Calculated properties

When the first transition state in the aqueous cleavage of the Zr-N bond of Zr(OH)3-NH2 (a cluster model of the oxidised surface of a nitride of Zr) by F⁻ (3 further explicit waters, etchant at 1 mol/L, a path on which the metal first binds the new group; at this point: Zr-F forms) is calculated with ωB97M-V/SMD//B3LYP-D4, the Wiberg bond order between the central Zr and the leaving N is 0.30, the central Zr atomic charge (IAO) is 1.74 e, the intrinsic atomic orbital (IAO) charge of the departing nitrogen is -0.81 e and the Zr-F Wiberg bond order (forming bond) is 0.06.
We ran ωB97M-V/SMD//B3LYP-D4 on Zr(OH)3-NHZr(OH)3 (solvent: water) (before any attack on the bond shown by the dash, its lowest tautomer has a proton moved) and found that its Wiberg bond order between the central Zr and the leaving N is 0.47, its central Zr atomic charge (IAO) is 1.72 e, its intrinsic atomic orbital (IAO) charge of the departing nitrogen is -0.98 e, its orbital energy of the HOMO is -10.320 eV and its E_LUMO (possibly a diffuse state) is 0.493 eV.